Simulation summary

Calculations on interstitial N at the Σ5 (310)[001] symmetric tilt grain boundary in θ-CuAl2 (Γ = 1/0.91 atoms/nm²) with RPBE (remark: not checked against measurements) yield a Δ(2γ_int) per solute atom in the Rice-Wang model, solute at its most stable site on either fracture surface (negative = embrittling) of -0.27 eV.
Calculations on the gas-phase ion-pair formation e⁻ + FeCp(OH) → Fe(OH)⁺ + Cp⁻ + e⁻ with r2SCAN-D4//ωB97X-D3(BJ) (remark: not checked against measurements) yield a thermodynamic threshold energy at 0 K of 9.55 eV.
Calculations on the reaction Ru(CH2CHCHCH2)(PhEt)(g) + 11/2 O2(g) → Ru(s) + PhEt(g) + 4 CO2(g) + 3 H2O(g) (PhEt: ethylbenzene) with optB88-vdW//rev-vdW-DF2 (remark: this method missed its lab check, putting depositions too far uphill) yield a reaction energy from total electronic energies of -24.36 eV, a ΔrG at 200 °C, pi = 1 bar for every gas of -25.22 eV, a ΔrG at 300 °C, pi = 1 bar for every gas of -25.43 eV and a ΔrG at 400 °C, pi = 1 bar for every gas of -25.64 eV.
With r²SCAN, we obtain for the complex formed by the oxygen self-interstitial and a tungsten substitutional on hafnium in m-hafnium oxide (net charge 0 e) (remark: such values missed their lab check) an initial-state O 1s core-level binding energy shift relative to the pristine crystal for an atom 1.0 Å from the defect center of 0.02 eV, an initial-state O 1s core-level binding energy shift relative to the pristine crystal for an atom 1.8 Å from the defect center of 0.67 eV, an initial-state O 1s core-level binding energy shift relative to the pristine crystal for an atom 1.9 Å from the defect center of 0.54 eV, an initial-state O 1s core-level binding energy shift relative to the pristine crystal for an atom 2.1 Å from the defect center of 0.27 eV, an initial-state O 1s core-level binding energy shift relative to the pristine crystal for an atom 2.4 Å from the defect center of 0.33 eV and an initial-state O 1s core-level binding energy shift relative to the pristine crystal for an atom 2.5 Å from the defect center of 0.96 eV.
Calculations on O vacancy near the amorphous Al2O3/amorphous InGaZn4O7 interface (interface 2, depth 5.1 Å into a-Al2O3, 3 aluminum neighbors) with HISS (remark: one site in one model; a lower structure may be missing; the same calculation in HSE06 missed its lab check) yield a disproportionation energy U_eff for 2 D^q → D^(q+1) + D^(q−1), q = +1 of -1.07 eV.
Calculations on substitutional tantalum in diamond cubic silicon (charge +1, atom: Si with 3 Si at 2.42 Å and 1 Ta at 2.73 Å, 2.7 Å from the defect) with PBEsol ΔSCF on r2SCAN geometries (remark: such values missed their lab check; one k-point can split like atoms by about 0.3 eV; the frozen core may make Si's shifts 10 to 20% too large) yield a Si 2p core-level binding energy shift from the defect-free crystal of 0.24 eV.
Calculations on cleavage along a (110) plane decorated with H interstitials in InP (indium phosphide) (No. 216) (H areal density 8.11 nm⁻² or 2 per 2D primitive cell, no net charge, interplanar spacing 2.09 Å at the cut, both faces In/P-terminated, H left on the relaxed surface after cleavage) with r²SCAN yield a lower of the 2 different partial charges on hydrogen from Bader analysis of -0.43 e, a Bader charge on H (higher of 2 distinct values) of -0.33 e, a nearest H–P separation of 1.414 Å, a z(H) − z(topmost host atom), lower of 2 distinct values of 0.92 Å, a vertical distance of H above the outermost host atom (larger of 2 distinct values) of 1.43 Å and a nearest H–In separation of 1.728 Å.
Calculations on the elementary step CH3NCH* + * → CH3NC* + H* on Mo(111) with r2SCAN+rVV10//rev-vdW-DF2 (remark: not checked against measurements) yield a ΔE of reaction with adsorbates at infinite separation of -0.42 eV.
Calculations on HF-assisted water attack on SiH(SiH3)2–Br (molecular model of halogen-etched silicon) with Si–Br bond rupture in aqueous solution (associative pathway, 3 additional explicit waters, etchant concentration 1 mol/L) with ωB97M-V/SMD//B3LYP-D4 (remark: this method missed its lab check; the change with temperature is unreliable; rough, as its top isn't a saddle) yield a Gibbs free energy barrier at 80 °C (largest rise from the reactants or any preceding minimum) of 40.8 kJ/mol and a log10 of the per-bond transition state theory rate in s⁻¹ at 80 °C in 1 M etchant of 6.8.
Calculations on interstitial O in amorphous In-Ga-Zn-O with an In:Ga:Zn atomic ratio of 10:1:1 (site optimized at q = 0 to a peroxide unit, with In neighbors 2.18 and 2.26 Å from one O and 2.16 and 2.22 Å from the other) with HSE06 (remark: a learned potential made the glass; not checked against measurements, and a related check on crystals missed; a single hole may be bound too weakly; one site in one model) yield an acceptor level (0/1-) below Ec of 0.17 eV, a double acceptor level (1-/2-) below Ec of 0.82 eV, an acceptor level (0/1-) above Ev of 1.91 eV and a double acceptor level (1-/2-) above Ev of 1.26 eV.
With HSE06, we obtain for YPb2 (No. 63) (r²SCAN geometry, c < a < b setting) a mean Fermi velocity vF of 9.65 ×10⁵ m/s.
Calculations on adsorbed CCCCC on the Ni-terminated (100) surface of δ-Ni2Si (axis convention b < a < c) with r2SCAN+rVV10//rev-vdW-DF2 (remark: the same calculation in rev-vdW-DF2 missed its lab check) yield a formation energy relative to CH4(g) and H2(g) of 10.64 eV.